Simulation summary

near-interfacial V_O defect containing 2 added H atoms, a-Al2O3 on a-InGaZnO4, distance from interface 1 into the amorphous Al2O3: 1.2 Å / HSE06 hybrid DFT (remark: one site in one model; includes a wider rearrangement of the stack; a lower structure may be missing; the passivant doesn't stay bonded at the defect; an unsure charge correction; not checked against measurements) / binding energy (positive if bound) relative to 2 free H atoms (Fermi level at the VBM of amorphous InGaZnO4) 9.90 eV / binding energy (positive if bound) relative to 2 free H atoms (Fermi level at mid-gap of amorphous InGaZnO4) 7.28 eV
an isolated pair of neutral Mo and Pb atoms, lowest electronic state found, spin-unrestricted / scalar-relativistic r2SCAN / expectation value of S² (2.6 Å apart) 6.73
V_O+2H complex in a-InGaZnO (In:Ga:Zn = 5:1:3) / DD-PBE0 (remark: a learned potential made the glass; not checked against measurements; a larger cell would probably lower r2SCAN's barrier at most sites) / standard deviation over sites of the lowest single-hop barrier (charge 0, from two H on metals to one H on metal and a hydroxyl) 0.39 eV / standard deviation over sites of the lowest single-hop barrier (charge 0, from two H on metals to H2) 0.25 eV
SiC in P63mc, #186, Ga substituting for Si at the 90° Si-core basal Shockley partial, 4H polytype, Burgers vector 1/3⟨1-100⟩, line along ⟨11-20⟩, glide plane (0001), core structure: glide set, with the double-period reconstruction, one defect per 12.3 Å of line / HSE06 on r2SCAN geometries (remark: not checked against measurements) / most stable charge state (at the core, Fermi level at mid-gap) -1 e / most stable charge state (in the bulk, Fermi level at mid-gap) -1 e / transition level above the bulk valence band (+1/-1, at the core) 1.32 eV / transition level above the bulk valence band (0/-1, in the bulk) 0.17 eV
amorphous In-Zn oxide (In:Zn = 1:5), O atom (bonded to 1 In and 2 Zn; to 1 In and 3 Zn without the defect; 2.94 Å from the defect) at an O vacancy (charge 0; the missing O was bonded to 1 In and 3 Zn; nearest metals Zn at 1.6 Å, Zn at 1.7 Å, In at 2.2 Å, Zn at 2.6 Å and Zn at 3.1 Å) / LAK on r2SCAN geometries (remark: such values missed their lab check; a learned potential made the glass) / quadrupole coupling C_Q of ¹⁷O 3.94 MHz
MoSi2 in I4/mmm, #139, free-standing (110) slab, 0.23 nm thick,, 1 monolayer, 300 K, transport along [1-1-1] / PBEsol on rescaled r2SCAN geometries (remark: not checked against measurements) / ballistic conductance per width (Fermi level shifted by -0.2 eV) 4.41 G₀/nm / ballistic conductance per width (Fermi level shifted by -0.1 eV) 4.79 G₀/nm / ballistic conductance per width (Fermi level shifted by +0.1 eV) 5.52 G₀/nm / ballistic conductance per width (Fermi level shifted by +0.2 eV) 5.49 G₀/nm
amorphous Ta2O5 with 4.7 OH/nm², reaction Hf(NMe2)4 → HfC8H24N4(H2)* (in which the surface's O-H bond parts, with what it took from the surface in brackets; Hf(NMe2)4 = tetrakis(dimethylamido)hafnium) at a full inhibitor layer of trimethoxy(propyl)silane (bound by Si(nPr)(OMe)3 + H* → SiC5H13O2* + CH4O; 1.6 per nm²), 1.27 nm² periodic slab, gas held at 10 Pa / transition-state theory on rev-vdW-DF2//r2SCAN+rVV10 (remark: not checked against measurements; from a constrained structure, not a true saddle; one patch of a glass that a learned potential made; the product can fall back, so it assumes a further step that takes 1 s; the slab has a lower form; the top may be a constrained point on the way into the layer; with estimated vibrations) / log10 of the net rate per site in s⁻¹, ignoring competing reactions (150 °C) -14.7 / log10 of the net rate per site in s⁻¹, ignoring competing reactions (250 °C) -15.7 / log10 of the net rate per site in s⁻¹, ignoring competing reactions (350 °C) -16.4
amorphous InGaZnO4, O atom (bonded to 2 In and 2 Zn; 3.42 Å from the defect) at interstitial H (charge -1; as H on metal; nearest metals Ga at 1.6 Å, Ga at 2.1 Å, Zn at 3.3 Å, In at 3.3 Å and Ga at 3.3 Å) / r2SCAN meta-GGA (remark: such values missed their lab check; a learned potential made the glass; usually not the lowest form at this charge) / quadrupole coupling C_Q of ¹⁷O -3.47 MHz / field-gradient asymmetry η 0.73